Calculated properties

According to HISS, Au on Ga's site in zinc-blende GaAs (space group F-43m) (net spin 2 μB at charge 0 and 1 μB at charge -1) (remark: the spin is unsure; such values missed their lab check) has a vertical emission energy if radiative (electron capture at charge 0) of 1.09 eV, a vertical photoionization energy (electron release from charge -1) of 1.36 eV, a vertical emission energy if radiative (hole capture at charge -1) of 0.35 eV and a vertical photoionization energy (hole release from charge 0) of 0.63 eV.
At the DFT-HSE06 level, F at an interstitial site neighboring O at an interstitial site in diamond cubic silicon (space group Fd-3m, No. 227) (net spin 1 μB at charge 0 and 0 μB at charge -1, in a metastable form at charge 0) (remark: one charge is never the lowest (negative U); such energies were too low in their lab check) shows a vertical emission energy if radiative (electron capture at charge 0) of 0.41 eV and a vertical photoionization energy (hole release from charge 0) of 0.73 eV.
According to HISS, F on the O site neighboring a Ga vacancy in beta-gallium(III) oxide (on the Ga site with 4 O neighbours at a mean 1.84 Å and the O site with 3 Ga neighbours at a mean 1.91 Å, net spin 2 μB at charge 0 and 1 μB at charge -1) (remark: the host also self-traps holes; such values missed their lab check) has a vertical emission energy if radiative (hole capture at charge -1) of 0.36 eV and a vertical photoionization energy (hole release from charge 0) of 3.36 eV.
At the DD-r²SCAN level, Y on the Hf site neighboring H at an interstitial site in monoclinic hafnia (net spin 1 μB at charge -1 and 0 μB at charge -2, in a metastable form at charge -1) (remark: one charge is never the lowest (negative U); the pair isn't bound at some charges; such values missed their lab check) shows a vertical emission energy if radiative (electron capture at charge -1) of 1.15 eV and a vertical photoionization energy (electron release from charge -2) of 5.03 eV.
At the DFT-r2SCAN level, Sc on the Al site neighboring an Al vacancy in wurtzite aluminum nitride (space group P6_3mc, No. 186) (net spin 2 μB at charge -1 and 1 μB at charge -2) (remark: such energies were too low in their lab check) shows a vertical emission energy if radiative (electron capture at charge -1) of 2.45 eV, a vertical photoionization energy (electron release from charge -2) of 3.56 eV, a vertical emission energy if radiative (hole capture at charge -2) of 1.34 eV and a vertical photoionization energy (hole release from charge -1) of 2.45 eV.
According to HISS, Cr on the Hf site in ordered Hf0.5Zr0.5O2 (space group Pc, No. 7) (net spin 2 μB at charge 0 and 3 μB at charge -1) (remark: the host also self-traps holes; such values missed their lab check) has a vertical emission energy if radiative (hole capture at charge -1) of 0.54 eV and a vertical photoionization energy (hole release from charge 0) of 3.29 eV.
According to DD-r²SCAN, interstitial Si in 3C-silicon carbide (space group F-43m, No. 216) (net spin 1 μB at charge +3 and 2 μB at charge +2) (remark: the spin is unsure; depends on the cell's size; such values missed their lab check) has a vertical emission energy if radiative (electron capture at charge +3) of 0.52 eV, a vertical photoionization energy (electron release from charge +2) of 0.80 eV, a vertical emission energy if radiative (hole capture at charge +2) of 1.81 eV and a vertical photoionization energy (hole release from charge +3) of 2.08 eV.
According to DFT-r2SCAN, N on O's site in θ-Al2O3 (space group C2/m) (on the O site with 3 Al neighbours at a mean 1.79 Å, net spin 1 μB at charge 0 and 0 μB at charge -1, in a metastable form at charge -1) (remark: such energies were too low in their lab check) has a vertical emission energy if radiative (electron capture at charge 0) of 1.78 eV, a vertical photoionization energy (electron release from charge -1) of 4.32 eV, a vertical emission energy if radiative (hole capture at charge -1) of 1.25 eV and a vertical photoionization energy (hole release from charge 0) of 3.79 eV.